formula	space group	case	functional	remark	result
wurtzite GaN	P63mc	Al on Ga's site next to interstitial H, charge +1	r2SCAN meta-GGA	-	Bader charge of one N atom 1.0 Å from the defect center -1.59 e; mean Bader charge on 2 N atoms at 2.3 Å from the defect centre -1.81 e; mean Bader charge on 2 Ga atoms at 2.6 Å from the defect centre 1.62 e; Bader charge of one N atom 2.7 Å from the defect center -1.81 e; Bader charge of one N atom 2.8 Å from the defect center -1.60 e; Bader charge of one Ga atom 2.8 Å from the defect center 1.55 e
(0001)-oriented β-Si3N4 with surface concentrations of 6.0 × 10¹⁴ NH2/cm² and 6.0 × 10¹⁴ NH/cm²	-	surface N atom (bonded to 2 H and Si, and to Al of the adsorbate; donating an H bond to N; level with the adsorbate-free surface's top heavy atom) beside intact adsorbed AlMe3, coverage = 0.67/nm2	r²SCAN on r²SCAN+rVV10 geometries	-	ground-state QTAIM charge of N -1.72 e; Bader charge on N in the core-hole state, including the charge of the hole -1.51 e
hydroxylated α-quartz SiO2(0001) (9.7 geminal OH/nm²)	-	N atom (in C11H25HfN3; bonded to H, 2 C and Hf; donating an H bond to O; N-C 1.47 to 1.48 Å, N-Hf 2.31 Å) of reacted HfCp(NMe2)3 (turned into C11H25HfN3 (with H2 from the slab, on O)), coverage = 0.70/nm2	r²SCAN on r²SCAN+rVV10 geometries	other products may be lower	ground-state QTAIM charge of N -1.27 e; Bader charge on N in the core-hole state, including the charge of the hole -1.23 e; gain in QTAIM electron population of the adsorbate due to the core hole (exaggerates the charge transfer) 0.11
TiN(111), with a full layer of O in the places of the next N, and H on one O in three	-	N atom (bonded to 2 H and 2 C) of intact adsorbed HNMe2, coverage 1.08 per nm²	r²SCAN on r²SCAN+rVV10 geometries	an idealized termination; at best metastable, as a reacted form is lower	ground-state QTAIM charge of N -1.16 e
BN	F-43m	O on N's site next to interstitial H, charge 0, atom: N with 4 B at 1.53 to 1.59 Å, 1.9 Å from the defect	r2SCAN meta-GGA	-	N Bader charge q (ground state) -2.20 e; Bader charge difference Δq of N (defective minus pristine crystal) -0.01 e
gaseous tetrakis(isocyanato)silane (Si(NCO)4)	-	N atom (bonded to C and Si; one of 4 alike), in the isolated-molecule limit	r²SCAN on r²SCAN+rVV10 geometries	-	ground-state QTAIM charge of N -1.71 e; Bader charge on N in the core-hole state, including the charge of the hole -1.32 e
clean NiSi(010) (Pnma setting, b the shortest axis)	-	N atom (in NH2; bonded to 2 H, and to Si of the surface; donating an H bond to N; one of 2 alike) of reacted N2H4 (split into 2 × NH2 (on Si)), coverage = 0.89/nm2	r²SCAN on r²SCAN+rVV10 geometries	the thin slab distorts; the surface is metastable, as it has a lower form; other products may be lower	ground-state QTAIM charge of N -1.63 e; Bader charge on N in the core-hole state, including the charge of the hole -1.46 e; gain in QTAIM electron population of the adsorbate due to the core hole (exaggerates the charge transfer) 0.37; range (max − min) of N 1s shifts over like atoms in the initial-state approximation 0.20 eV
Ru(0001) (clean surface)	-	N atom (in C8H24N4Ta; bonded to 2 C and Ta; N-C 1.44 Å, N-Ta 2.07 Å) of reacted Ta(NMe2)5 (split into C8H24N4Ta (on Ru) and C2H6N (on Ru)), coverage = 0.99/nm2	r²SCAN on r²SCAN+rVV10 geometries	other products may be lower	ground-state QTAIM charge of N -1.25 e
OH-terminated amorphous HfO2 (6.7 OH nm⁻²)	-	N atom (in C8H25N4Sn; bonded to 2 C and Sn; accepting an H bond from O) of reacted Sn(NMe2)4 (turned into C8H25N4Sn (with H from the slab, on Hf and O)), coverage = 0.84/nm2	r²SCAN on r²SCAN+rVV10 geometries	one small patch, and a learned potential made the glass; other products may be lower	ground-state QTAIM charge of N -1.25 e; Bader charge on N in the core-hole state, including the charge of the hole -1.19 e; gain in QTAIM electron population of the adsorbate due to the core hole (exaggerates the charge transfer) 0.16
Cu(111) (clean surface)	-	N atom (in C2H6N; bonded to 2 C, and to 2 Cu of the surface) of the adsorbed product of the step Ti(NMe2)4 → Ti(NMe2)3* + NMe2*, coverage = 1.14/nm2	r²SCAN on r²SCAN+rVV10 geometries	the product may have lower forms	ground-state QTAIM charge of N -1.13 e; Bader charge on N in the core-hole state, including the charge of the hole -1.15 e; gain in QTAIM electron population of the adsorbate due to the core hole (exaggerates the charge transfer) 0.64
Mo(110) (clean surface)	-	N atom (in C6H18HfN3; bonded to 2 C and Hf) of the adsorbed product of the step Hf(NMe2)4 → Hf(NMe2)3* + NMe2*, coverage = 0.89/nm2	r²SCAN on r²SCAN+rVV10 geometries	the product may have lower forms; the hole is probably overscreened in this small cell; a charge-transfer final state, so the main line may lie higher	Bader charge on N in the core-hole state, including the charge of the hole -1.19 e; gain in QTAIM electron population of the adsorbate due to the core hole (exaggerates the charge transfer) 0.78
H/Si(100)-(2×1) (1 ML, one H per dimer atom)	-	N atom (in C4H13N2Si; bonded to 2 C and Si; one of 2 alike) of the adsorbed product of the step Si-H* + SiH(NMe2)3 → Si-SiH(NMe2)2* + HNMe2, coverage = 0.85/nm2	r²SCAN on r²SCAN+rVV10 geometries	the product may have lower forms	ground-state QTAIM charge of N -1.56 e; Bader charge on N in the core-hole state, including the charge of the hole -1.35 e; gain in QTAIM electron population of the adsorbate due to the core hole (exaggerates the charge transfer) 0.52